DFT results

Ba2Ni3O8 [C2/m, No. 12] / r²SCAN+U / hole mass 2° off the a-axis 2.2 m₀ / m_h* (∥ b) 2.9 m₀
Sr2GeF8 [C2/m] / DFT (r2SCAN) / m_h* (∥ c) 1.2 m₀
C12H11N3O5 [P2_1, No. 4] / r²SCAN+rVV10 / m_h* (∥ b) 1.6 m₀
AgNiF3 [Pnma] / r²SCAN+U / m_h* (∥ b) 12 m₀ / m_h* (∥ c) 31 m₀ / m*_h,a 40 m₀
C10H30N4NiO6 [P-1, No. 2] / r²SCAN+rVV10 / m*_h,a 9.6 m₀
NaCe2Ag3S6 [C2/m] / DFT (r2SCAN) / m_h* (∥ c) 1.3 m₀ / m_h* (∥ b) 2.3 m₀ / m_h* (⊥ bc plane) 2.4 m₀
K2LiAgSe2 [Ibam, No. 72] / r²SCAN+rVV10 / m_h* (∥ c) 0.62 m₀ / m*_h,a 0.84 m₀
Mg3CdO4 [Pmmm, No. 47] / DFT (r2SCAN) / m_h* (∥ b) 0.70 m₀ / m_h* (∥ c) 1.3 m₀ / m*_h,a 7.3 m₀